{"compound": "alpha-quartz SiO2", "system": "substitutional B on the Si site complexed with substitutional N on the O site, charge -1, spin 1/2, about C1 symmetry, nucleus: B with 3 O at 1.47 Å and 1 N at 1.53 Å, part of the defect, 1.53 Å from the atom with the most spin", "method": "r2SCAN on HSE06 geometries", "quadrupole coupling eQVzz/h of ¹¹B [MHz]": -0.64, "net spin on the atom (in its Voronoi cell) [electrons]": -0.008}
{"compound": "h-BN", "space_group": "P63/mmc", "system": "substitutional C on the B site, at the measured lattice, charge 0, spin 1/2, about C3v symmetry, nucleus: B with 3 N at 1.44 to 1.45 Å, 4.33 Å from the atom with the most spin, mean of 3 alike", "method": "HSE", "quadrupole coupling eQVzz/h of ¹¹B [MHz]": 3.68, "field-gradient asymmetry η": 0.01, "net spin on the atom (in its Voronoi cell) [electrons]": 0.007, "net p spin on the atom (in its PAW sphere) [electrons]": 0.004}
{"compound": "4H-SiC", "space_group": "P63mc", "system": "substitutional B on the Si site complexed with substitutional B on the Si site, 4H polytype, charge -1, spin 1/2, on the hexagonal site of Si and the hexagonal site of Si, about C1 symmetry, nucleus: B with 3 C at 1.65 to 1.66 Å, part of the defect, 2.5 Å from the atom with the most spin", "method": "HSE", "quadrupole coupling eQVzz/h of ¹¹B [MHz]": 3.84, "field-gradient asymmetry η": 0.03, "net spin on the atom (in its Voronoi cell) [electrons]": 0.047, "net p spin on the atom (in its PAW sphere) [electrons]": 0.012}